DFT results

Task: estimate the r²SCAN on HSE06 geometries result for Co on the Zr site (Co_Zr) in monoclinic ZrO2 (P21/c) (charge +2, spin 5/2, about C1 symmetry, nucleus: O with 1 Co at 1.73 Å and 2 Zr at 2.26 Å, 1.73 Å from the atom with the most spin) (remark: a lower, rearranged state exists; the ground state is unsure; in a test radical the isotropic part was over 25% off the all-electron value).
Answer: ¹⁷O hyperfine coupling (A_xx + A_yy + A_zz)/3 -11.8 MHz and ¹⁷O anisotropic HFCC A_aniso (A∥ = A_iso + 2A_aniso) -6.61 MHz